Calculated properties

PBEsol+DMFT predicts that the (11-20) surface of CsInVCl6 (P312) (13.0 Å film) (remark: not the ground state) has a largest lasting moment of a d shell in the paramagnet of 2.966 μB and a largest instantaneous moment of a d shell of 3.048 μB.
EV93 gives YAg$_2$GaAl (P4/nmm) a density of states within about 0.2 eV of the Fermi level of 0.537 states/eV per atom.
EAM (force field) predicts that TaPt (P4/nmm) (remark: doubtful: it relaxed to a cell whose proportions differ from the given one's by over 8%) has an elastic constant C44 of 78.20 GPa and a Poisson's ratio (Hill average) of 0.391.
r²SCAN predicts that a (110) slab of HfTa$_2$Mn$_3$ (about 9 Å thick, with Re for the outermost Mn) has a theoretical band gap of 0.00 eV.